Calculated properties

Crystal  Space group  System  Functional  Result
B3 AlP  -  +1.2% biaxial strain in the (110) plane  LDA  lowest optical phonon frequency at Γ (imaginary shown as negative) 427.7 cm⁻¹
ordered SrZr0.5Ti0.5O3  P4/mmm  -  PBEsol  lowest optical phonon frequency at Γ (imaginary shown as negative) -254.3 cm⁻¹
Fe3Co2Pt  P4/mmm  -  PET-OMat-S (machine-learned potential)  lowest optical phonon frequency at Γ (imaginary shown as negative) 79.45 cm⁻¹
Bi2LaLi3  P-3m1  +1% biaxial strain in the (0001) plane  PET-OMat-S (machine-learned potential)  lowest optical phonon frequency at Γ (imaginary shown as negative) 59.33 cm⁻¹
AlC2N  P2221  -  SevenNet-0 (machine-learned potential)  lowest optical phonon frequency at Γ (imaginary shown as negative) 224.4 cm⁻¹
ordered Ba0.5Sr0.5Bi2O6  P2/m  -  MACE-MPA-0+D3(BJ) (machine-learned potential)  lowest optical phonon frequency at Γ (imaginary shown as negative) 37.36 cm⁻¹
MoLiCsSe4  F-43m  -  PET-MAD-S 1.6 (machine-learned potential)  lowest optical phonon frequency at Γ (imaginary shown as negative) -39.36 cm⁻¹
B2 NiAl  Pm-3m  -1% biaxial strain in the (001) plane  MACE-MPA-0 (machine-learned potential)  lowest optical phonon frequency at Γ (imaginary shown as negative) 277.6 cm⁻¹
FeTi  Pm-3m  +3.6% biaxial strain in the (001) plane  AM05  lowest optical phonon frequency at Γ (imaginary shown as negative) 221.8 cm⁻¹
CuPt-ordered Ga0.5Al0.5As  -  -  PBE  lowest optical phonon frequency at Γ (imaginary shown as negative) 65.64 cm⁻¹
ordered AlP0.5As0.5  P3m1  +2.4% biaxial strain in the (0001) plane  PBE  lowest optical phonon frequency at Γ (imaginary shown as negative) 89.03 cm⁻¹; average electronic part of the relative permittivity 8.955
wurtzite CdSe  P63mc  -  PET-OMat-S (machine-learned potential)  lowest optical phonon frequency at Γ (imaginary shown as negative) 37.30 cm⁻¹